Simulation summary

[r2SCAN+rVV10] a-SiO2 with a surface OH coverage of 4.1 per nm², tricarbonyl(trimethylenemethane)ruthenium adsorbed on a full inhibitor layer of acetic acid (bound by AcOH + OH* → C2H3O2* + H2O; 3.4 per nm²), lateral cell area: 1.45 nm² (remark: not checked against measurements; one patch of a glass that a learned potential made; the slab has a lower form): molecular ΔE_ads (negative for binding) = -0.61 eV